At the r2SCAN, harmonic level, Mg6N3I2Br in P-3m1, trigonal shows a lowest optical phonon frequency ω_opt(Γ) in r2SCAN (< 0 if imaginary) of 33 1/cm, a r2SCAN maximum zone-center phonon frequency without the nonanalytic correction of 528 1/cm, a lowest cell-doubling phonon frequency (r2SCAN, negative if imaginary) of -59 1/cm, a r2SCAN imaginary soft-mode frequency (most negative value, 0 if none) of -59 1/cm and an ω_max (r2SCAN) of 528 1/cm.

At the Boltzmann equation in r2SCAN+rVV10 level, Al2SiO5 in Pnnm (temperature: 300, grain: 1) shows a r2SCAN BTE lattice thermal conductivity at room temperature, averaged over x, y and z of 13.22 W/(m·K), a r2SCAN BTE phonon thermal conductivity κph in the direction of poorest heat conduction at room temperature of 8.25 W/(m·K), a ratio of largest to smallest principal lattice thermal conductivity at room temperature from the phonon Boltzmann equation at the r²SCAN level of 2.00, an average phonon linewidth-to-frequency ratio at room temperature from the Boltzmann transport equation with r2SCAN of 1.45 %, a relative coherence contribution to the lattice thermal conductivity at room temperature (BTE, r2SCAN) of 5.83 % and a r2SCAN-BTE mean phonon thermal conductivity κph at room temperature with 1 nm grains of 1.77 W/(m·K). Measurements on it find a thermal conductivity of 7.57 W/(m K) (andalusite, polycrystal, 298 K).

According to r2SCAN meta-GGA, Ni21Ge2B6 in Fm-3m, cubic has a magnetic moment of 0.05 μ_B/atom.

According to r2SCAN+rVV10, WOI2Br in P42/mnm (temperature: 300) has a c-axis κ_lat at room temperature from first-principles Boltzmann transport (r²SCAN) of 19.62 W/(m·K).